DFT results

At the r2SCAN level, the (001) facet of ZrRhSi [Pnma] (Zr termination above Si) shows a tensile surface stress averaged over directions of 1.5 N/m.
At the r2SCAN level, the (0001) facet of Ba$_2$Ta$_{15}$O$_{32}$ [R$\bar{3}$] (a half-occupied layer of Ta termination above Ba) shows a tensile surface stress averaged over directions of -0.5 N/m.
At the r2SCAN level, the (10$\bar{1}$0) facet of hexagonal FeGe (a half-occupied layer of FeGe termination above Ge) shows a tensile surface stress averaged over directions of 1.3 N/m.
At the r2SCAN level, the (10-10) surface of HfRuSi [P-62m] (ending in Hf over Si) shows a tensile surface stress averaged over directions of 4.3 N/m.
At the r2SCAN level, the (100) facet of Tm$_2$Cu$_2$In [P4/mbm] (Tm termination above Cu) shows a tensile surface stress averaged over directions of 0.9 N/m.
According to r2SCAN, the (100) facet of CrRh$_2$Te$_4$ [C2/m] (a half-occupied layer of Cr termination above 2 Te) has a tensile surface stress averaged over directions of 0.6 N/m.
According to r2SCAN, the (10$\bar{1}$1) facet of MgAl$_2$Si$_2$ [P$\bar{3}$m1] (Al termination above Si) has a tensile surface stress averaged over directions of 0.7 N/m.
At the r2SCAN level, the (101) facet of Y$_3$Co$_4$B$_4$N$_3$ [I4/mmm] (a half-occupied layer of Y termination above Co, B, N and Y) shows a tensile surface stress averaged over directions of 2.1 N/m.
At the r2SCAN level, the (100) facet of CoRu [Pmma] (CoRu termination above CoRu) shows a tensile surface stress averaged over directions of 2.6 N/m.
At the r2SCAN level, the (100) surface of C15 NbCr2 [Fd-3m] (ending in half a plane of Cr over Nb) shows a tensile surface stress averaged over directions of 4.3 N/m.
At the r2SCAN level, the (210) facet of TiCoP [Pnma] (P termination above Ti) shows a tensile surface stress averaged over directions of 2.5 N/m.
According to r2SCAN, the (111) facet of ZrRh$_2$Pt [P4/mmm] (ZrRh$_2$Pt termination above ZrRh$_2$Pt) has a tensile surface stress averaged over directions of 2.0 N/m.
According to r²SCAN+rVV10, the (001) facet of LaSn$_3$S$_6$ [P2$_1$/m] (Sn termination above S) has a tensile surface stress averaged over directions of 1.0 N/m.
At the r2SCAN level, the (111) facet of Ca$_6$In$_2$O [Fm$\bar{3}$m] (Ca$_3$In termination above O) shows a tensile surface stress averaged over directions of 0.2 N/m.
At the r2SCAN level, the (111) surface of MgCu2 [Fd-3m] (ending in half a plane of Cu over Mg) shows a tensile surface stress averaged over directions of 1.2 N/m.
According to r2SCAN, the (010) facet of SrLa$_2$IrO$_6$ [P2$_1$/c] (O termination above O and LaO) has a tensile surface stress averaged over directions of 0.8 N/m.
According to r2SCAN, the (201) facet of Pd$_5$Ga$_3$ [Pbam] (PdGa termination above Pd) has a tensile surface stress averaged over directions of 2.7 N/m.
At the r2SCAN level, the (101) facet of EuAu$_2$Si$_2$ [I4/mmm] (a half-occupied layer of Eu termination above Au) shows a tensile surface stress averaged over directions of 1.2 N/m.
At the r2SCAN level, the (100) surface of BaPtGe [P213] (ending in Pt over Ba) shows a tensile surface stress averaged over directions of -0.2 N/m.
According to r2SCAN, the (001) facet of CeNiGa$_6$ [P4/mmm] (a half-occupied layer of Ce termination above Ga) has a tensile surface stress averaged over directions of 2.6 N/m.
At the r2SCAN level, the (102) facet of chalcopyrite AgGaSe$_2$ [I$\bar{4}$2d] (Se termination above Ag$_2$Ga$_2$Se$_2$) shows a tensile surface stress averaged over directions of 0.3 N/m.
According to r2SCAN, the (10-10) surface of ScFeGe [P-62m] (ending in Sc over Ge) has a tensile surface stress averaged over directions of 1.0 N/m.
At the r2SCAN level, the (103) surface of TlCu6S4 [I4/mmm] (ending in S over Cu) shows a tensile surface stress averaged over directions of 0.3 N/m.
At the r²SCAN+rVV10 level, the (110) facet of ordered SnTe$_{0.75}$Se$_{0.25}$ [Cmmm] (a half-occupied layer of TeSe termination above 2 Sn) shows a tensile surface stress averaged over directions of 0.2 N/m.